Computed values

Task: estimate the r²SCAN result for ZnCu₂SiTeS₃ in Cm.
Answer: mean net atomic charge of Cu from Bader analysis 0.46 e, mean net atomic charge of Zn from Bader analysis 0.87 e, mean net atomic charge of Si from Bader analysis 2.17 e, mean net atomic charge of Te from Bader analysis -0.51 e and mean net atomic charge of S from Bader analysis -1.15 e